1. (-111) surface of hydroxylated monoclinic ZrO2, 4.5 bridging OH groups per nm², following adsorption of 1.5 HCl per nm², periodic surface cell, 1.33 nm² in area: r2SCAN+rVV10 (remark: a rebuilt layer, which a real surface needn't reach) number of broken back bonds per cell 4
2. Ru(0001), with a quarter layer of O in hcp hollows (2×2), after adsorbing 7.9 F per nm², 1.01 nm² cell: r2SCAN+rVV10 number of broken back bonds per cell 0.0
3. amorphous HfO2 with 6.7 OH per nm², after adsorbing 0.8 HCl per nm², 1.20 nm² cell: r2SCAN+rVV10 (remark: a rebuilt layer, which a real surface needn't reach; one patch of a glass that a learned potential made) number of broken back bonds per cell 2
4. hydroxylated α-cristobalite SiO2(101) with 4.9 single silanols per nm², after adsorption of 3.7 HCl per nm², periodic surface cell, 1.63 nm² in area: r2SCAN+rVV10 number of broken back bonds per cell 0.0
5. Al(100) + 12.6 Cl/nm² (adsorbed on the bare surface), periodic surface cell, 1.27 nm² in area: r2SCAN+rVV10 (remark: a rebuilt layer, which a real surface needn't reach) number of broken back bonds per cell 39
6. originally adsorbate-free Si(100) with buckled dimer rows in p(2×2) order, with 3.4 F nm⁻² added by adsorption, periodic surface cell, 1.18 nm² in area: r2SCAN+rVV10 number of broken back bonds per cell 0.0
7. initially bare Ge(100), with buckled dimers (p(2×2)), after adsorbing 6.3 N per nm², 1.28 nm² cell: r2SCAN+rVV10 (remark: a rebuilt layer, which a real surface needn't reach) number of broken back bonds per cell 16
8. Cu(100) + 11.8 H/nm² (adsorbed on the bare surface), periodic surface cell, 1.01 nm² in area: r2SCAN+rVV10 number of broken back bonds per cell 0.0